First-principles data

| Formula | Case | Functional | Remark | Result |
|---|---|---|---|---|
| decomposition SiHF3* → SiF3* + H* over Ni-terminated δ-Ni2Si(100), indexed with b < a < c | - | harmonic transition-state theory on r2SCAN+rVV10//rev-vdW-DF2 | the same calculation in rev-vdW-DF2 missed its lab check on barriers; it probably has a faster way to split | log10 k_f(200 °C) in s⁻¹ 12.1; log10 k_f(300 °C) in s⁻¹ 12.3; log10 k_f(400 °C) in s⁻¹ 12.5; log10 of the reverse rate constant in s⁻¹ at 300 °C, per site at unit coverages 11.9; log10 of the reaction probability per gas-surface collision at 300 °C 0.0 |
| surface reaction CH3CO_ads → CH2CO_ads + H_ads on single-crystal Mo(110) | - | harmonic transition-state theory on RPBE//rev-vdW-DF2 | - | log10 k_f(200 °C) in s⁻¹ 8.0; log10 k_f(300 °C) in s⁻¹ 8.8; log10 k_f(400 °C) in s⁻¹ 9.3; log10 of the reverse rate constant in s⁻¹ at 300 °C, per site at unit coverages 7.4 |
| reaction Al(hfac)(CH3)* → Al(hfac)* + CH3* on Ru(0001) | hfac: hexafluoroacetylacetonate | harmonic transition-state theory on RPBE//rev-vdW-DF2 | - | log10 k_f(200 °C) in s⁻¹ 0.2; log10 k_f(300 °C) in s⁻¹ 2.2; log10 k_f(400 °C) in s⁻¹ 3.6; log10 of the reverse rate constant in s⁻¹ at 300 °C, per site at unit coverages 7.5 |
| splitting of chemisorbed C2H4 into adsorbed CH2CH and a hydrogen adatom on Si-terminated C54-type TiSi2(111) | - | harmonic transition-state theory on r2SCAN+rVV10//rev-vdW-DF2 | the same calculation in rev-vdW-DF2 missed its lab check on barriers | log10 k_f(200 °C) in s⁻¹ 5.9; log10 k_f(300 °C) in s⁻¹ 7.2; log10 k_f(400 °C) in s⁻¹ 8.0; log10 of the reverse rate constant in s⁻¹ at 300 °C, per site at unit coverages 6.5; log10 of the reaction probability per gas-surface collision at 300 °C -1.5 |